Computed values

At the HSE06 level, Hfᵢ in m-HfO₂ (most stable configuration of each charge state) (remark: not checked against measurements) shows a relaxation volume ΔV_rel of the +3 charge state, Fermi energy at the valence band edge of 18.7 Å³ and a relaxation volume ΔV_rel of the +3 charge state, Fermi energy at the conduction band edge of 18.9 Å³.
According to PBEsol, the (V_Si + Ge_Si) complex in 4H-SiC (at the energy minimum of the migration path) (remark: a rival form or path lies close; the pair may not be bound; not checked against measurements) has a relaxation volume ΔV_rel of the -2 charge state, Fermi energy at the valence band edge of 5.9 Å³ and a relaxation volume ΔV_rel of the -2 charge state, Fermi energy at the conduction band edge of 5.5 Å³.
According to r²SCAN, Brᵢ in α-Al₂O₃ (R3̄c, no. 167) (at the energy minimum of the migration path) (remark: a rival form or path lies close; not checked against measurements) has a relaxation volume ΔV_rel of the +1 charge state, Fermi energy at the valence band edge of 26.3 Å³ and a relaxation volume ΔV_rel of the +1 charge state, Fermi energy at the conduction band edge of 34.3 Å³.
According to DD-r2SCAN, the (Nᵢ + Nᵢ) complex in wurtzite AlN (most stable configuration of each charge state) (remark: not checked against measurements) has a relaxation volume ΔV_rel of the +2 charge state, Fermi energy at the valence band edge of 18.2 Å³, a relaxation volume ΔV_rel of the +2 charge state, Fermi energy at the conduction band edge of 32.2 Å³, a slope of defect formation energy vs. (001) biaxial tensile strain, charge state +2, Fermi level at VBM of -363 meV/%, a strain derivative of the defect formation energy for uniaxial stress along [100] (tensile strain positive), charge state +2, E_F at the VBM, minimum over defect orientations of -187 meV/% and a formation energy change per unit tensile strain under [100] uniaxial stress, highest value over orientations, q = +2, E_F at the valence band maximum of -14 meV/%.
According to DD-r2SCAN, Al on Zn's site next to interstitial O in InGaZnO4 (P2/m) (with its cations ordered, in its lowest form at each charge) (remark: not checked against measurements) has a relaxation volume ΔV_rel of the +1 charge state, Fermi energy at the valence band edge of 9.2 Å³, a relaxation volume ΔV_rel of the +1 charge state, Fermi energy at the conduction band edge of 12.9 Å³, a slope of defect formation energy vs. (001) biaxial tensile strain, charge state +1, Fermi level at VBM of 24 meV/% and a strain derivative of the defect formation energy under uniaxial tension along [100], charge state +1, Fermi level at the VBM of 26 meV/%.
According to HSE06, the (Cuᵢ + B_Si) complex in diamond cubic Si (most stable configuration of each charge state) has a V_rel (q = 0) of -10.4 Å³, a dE_f/dε for biaxial strain in the (001) plane, tension positive, q = 0 of 80 meV/%, a rate of change of the formation energy with uniaxial-stress tensile strain along [110], q = 0, lowest value over orientations of 32 meV/% and a highest slope of formation energy vs. tensile strain among defect orientations, uniaxial stress along [110], charge 0 of 43 meV/%.
According to r²SCAN, the (V_Hf + F_O) complex in monoclinic ordered Hf₀.₅Zr₀.₅O₂ (Pc, no. 7) (ordered phase of the alloy, minimum-energy defect configuration at each q) (remark: not checked against measurements) has a relaxation volume ΔV_rel of the -3 charge state, Fermi energy at the valence band edge of 7.0 Å³, a relaxation volume ΔV_rel of the -3 charge state, Fermi energy at the conduction band edge of 0.8 Å³, a slope of defect formation energy vs. (001) biaxial tensile strain, charge state -3, Fermi level at VBM of -61 meV/% and a strain derivative of the defect formation energy under uniaxial tension along [100], charge state -3, Fermi level at the VBM of 32 meV/%.
At the HSE06 level, Ag_C in cubic diamond (C) (most stable configuration of each charge state) (remark: the spin is unsure) shows a relaxation volume ΔV_rel of the +1 charge state, Fermi energy at the valence band edge of 13.2 Å³, a relaxation volume ΔV_rel of the +1 charge state, Fermi energy at the conduction band edge of 14.0 Å³, a slope of defect formation energy vs. (001) biaxial tensile strain, charge state +1, Fermi level at VBM of -682 meV/%, a strain derivative of the defect formation energy for uniaxial stress along [110] (tensile strain positive), charge state +1, E_F at the VBM, minimum over defect orientations of -386 meV/% and a formation energy change per unit tensile strain under [110] uniaxial stress, highest value over orientations, q = +1, E_F at the valence band maximum of -289 meV/%.